Simulation summary

[optB88-vdW//rev-vdW-DF2] C–SiH2 bond scission in cyclo[CH(SiH2)CHCHCHCH]* giving (Cp)* + SiH2* on Mo/Si-terminated tetragonal MoSi2(110) (remark: not checked against measurements): reaction energy (each species adsorbed separately) = 0.10 eV
[harmonic transition-state theory on optB88-vdW//rev-vdW-DF2] reaction Ir(C2H4)(Cp)* → Ir(Cp)* + C2H4* on Ir(111) (remark: the same calculation in rev-vdW-DF2 missed its lab check on barriers; an adsorbate's ring lies on the surface, and has nearly left its metal; the barrier may be far too high, as the path may not begin at the reactant's lowest pose): log10 of the forward rate constant in s⁻¹ (200 °C) = 3.7, log10 of the forward rate constant in s⁻¹ (300 °C) = 5.5, log10 of the forward rate constant in s⁻¹ (400 °C) = 6.7
[HSE06 on r²SCAN geometries] amorphous InGaZnO4 (cooled at 270 K/ps), O atom (bonded to 1 In and 2 Ga; 3.29 Å from the defect) at an O vacancy (charge +2; the missing O was bonded to 1 In, 1 Ga and 1 Zn; nearest metals Zn at 1.9 Å, In at 2.2 Å, Zn at 2.5 Å, Ga at 3.1 Å and Zn at 3.4 Å) (remark: such values missed their lab check; a learned potential made the glass; includes a lasting rearrangement of the glass; the sign means little, as η is near 1): quadrupole coupling C_Q of ¹⁷O = 4.74 MHz
[binary-encounter-Bethe (BEB) theory on G0W0 levels//ωB97X-D3(BJ)] gaseous HfI(NMe2)2, name: bis(dimethylamido)iodohafnium (remark: not checked against measurements): total electron-impact ionization cross section at 8 eV = 0.455 Å², total electron-impact ionization cross section at 10 eV = 1.52 Å², total electron-impact ionization cross section at 12 eV = 3.73 Å², total electron-impact ionization cross section at 15 eV = 7.34 Å², total electron-impact ionization cross section at 20 eV = 13.6 Å², total electron-impact ionization cross section at 30 eV = 21.8 Å²
[HISS] V substituting for Si close to the interface of SiO2 with the polar 4H-SiC surfaces, 1.3 Å into the 4H-SiC from interface 2, the C face, (000-1), of 4H-SiC against SiO2, at a site bonded to 4 C (remark: one site in one model; shallow levels aren't counted): stable charge with the Fermi level at the VBM of 4H-SiC = 1 e, stable charge with the Fermi level at the CBM of 4H-SiC = -1 e
[PBE0-D3(BJ)] the gas-phase reaction Rh(OAc)3 + NH3 → Rh(NH2)(OAc)2 + AcOH (remark: not checked against measurements): reaction entropy at 298 K and 1 bar = 48 J/(mol K)
[DD-r²SCAN] α-quartz SiO2, substitutional As on the Si site next to substitutional C on the O site, net spin 0 μB at charge +1 and 1 μB at charge 0 (remark: it has rearranged away from the named sites; the same atoms are lower as another defect; such barriers missed their lab check, and real ones can be far lower): classical capture barrier from the configuration-coordinate curves (hole capture at charge 0) = 1.82 eV, Marcus capture barrier (hole capture at charge 0) = 1.41 eV
[PBEsol] (0001)-oriented α-Al2O3 with a hydroxylated surface (15.3 bridging OH sites/nm²), band of the bend of OH bonded to two Al (the 3rd highest in wavenumber of 4 such; 2 modes per cell) at the reacting site before the step Ru(chd)(CO)3 → Ru(chd)(CO)2* + CO (chd = 1,3-cyclohexadiene), 1.4 nm² cell (remark: such values missed their lab check in r2SCAN+rVV10; less sure, as it couples to atoms that were held): harmonic wavenumber (intensity-weighted mean) = 781 cm-1
[DD-PBE0 on HSE06 geometries] monoclinic ZrO2 [P21/c], Pt on Zr's site, charge -1, spin 1/2, about C1 symmetry, nucleus: Zr with 7 O at 1.99 to 2.32 Å, 3.97 Å from the atom with the most spin (remark: hardly checked against measurements for such a metal; this charge is never the stable one; the isotropic part is numerically unsure by about 3 MHz; the isotropic part lacks core polarization): isotropic ⁹¹Zr hyperfine coupling a = -3.79 MHz
[PBE0-D3(BJ)/SMD//B3LYP-D4] the aqueous oxidation of the Ge-Ge bond of GeH2-Ge on an edge of a ten-atom cage cut from germanium and capped with H, as on a (100) face (a cluster model of germanium) by H2O2, 3 further explicit waters, etchant at 1 mol/L, one-step oxidation (remark: this method missed its lab check): Gibbs energy of the reactant complex relative to the separated reactants (25 °C) = 22.0 kJ/mol, Gibbs energy of the transition state relative to the separated reactants (2 Ge-O bonds form, Ge-Ge breaks, O-O breaks and H transfer, 25 °C) = 148.2 kJ/mol, Gibbs energy of the product complex relative to the separated reactants (25 °C) = -302.0 kJ/mol
[PBE0-D3(BJ)/SMD//B3LYP-D4] the aqueous cleavage of the Si-O bond of Si(OH)3-OSi(CH3)3 (a cluster model of a silylated oxide or low-k film) by F⁻, 3 further explicit waters, etchant at 1 mol/L, associative path (remark: this method missed its lab check): Gibbs energy barrier at 25 °C (largest rise from the reactants or any minimum reached first) = 76.1 kJ/mol, log10 of the Eyring rate per bond in s⁻¹ (25 °C, 1 mol/L of etchant) = -0.5
[PBEsol on HSE06 geometries] polar orthorhombic HfO2 [No. 29], substitutional Sc on the Hf site next to the H interstitial, charge -1, spin 1/2, about C1 symmetry, nucleus: Hf with 7 O at 2.05 to 2.22 Å, 4.68 Å from the atom with the most spin (remark: this charge is never the stable one; the electron may be partly the host's own): net spin on the atom (in its Voronoi cell) = 0.018 electrons